DFT results

r2SCAN gives monoclinic Na1 S6 Ta1 in Cc a volume of 21.6 Å³ per atom.

r2SCAN predicts that Ti3Nb2Mn in P21/m has a nearest neighbours (Ti–Mn) of 2.70 Å, a nearest neighbours (Nb–Nb) of 2.76 Å and a nearest neighbours (Ti–Ti) of 2.78 Å.

r2SCAN gives cubic As1 Co1 Hf1 in F-43m a mean electron effective mass of 1.20 electron masses.

r2SCAN predicts that SnSi(PO4)2 in C2/m has a mean electron effective mass of 1.50 electron masses.

r2SCAN+rVV10 predicts that trigonal In1 Sb2 Se3 in P-3m1 has a reflectance (450 nm) of 48 %, a reflectance (550 nm) of 43 %, a reflectance (633 nm) of 46 % and a reflectance (650 nm) of 47 %.

r2SCAN gives monoclinic potassium dibromotetranitroplatinate(IV) in P21/c a mean Bader charge (K) of 0.90 e, a mean Bader charge (Pt) of 1.04 e, a mean Bader charge (N) of 0.52 e, a mean Bader charge (Br) of -0.36 e and a mean Bader charge (O) of -0.52 e.

r2SCAN gives Mg3Ru2 in P4132 a states at the Fermi level of 0.36 per eV per atom.

r2SCAN+rVV10 shifted to the HSE06 gap gives tetragonal Au1 Cl6 Cs2 H1 in I4/mmm an onset of direct absorption at 1 per μm of 2.96 eV, a theoretical onset above band gap of 0.21 eV, an onset of direct absorption at 10 per μm of 3.20 eV, a direct absorption at 589 nm of 0.00 per μm and an efficiency of an ideal solar cell 0.5 μm thick by direct absorption of 5.1 %.